DFT results

Formula & Space group & Functional & Result \\
\hline
KTl2PuF6 & C2/m & r²SCAN shifted to the HSE06 gap & computed optical absorption onset relative to E_g 0.92 eV; direct-transition absorption onset at α = 10 × 10⁴ cm⁻¹ 6.78 eV; direct-transition absorption coefficient α(589 nm) 0.00 per μm; limiting efficiency of a 0.5-micrometre-thick solar cell based on the direct absorption spectrum 7.4 % \\
ZrTiAgAu & P4mm & r2SCAN meta-GGA & magnetic moment per atom 0.00 μB per atom \\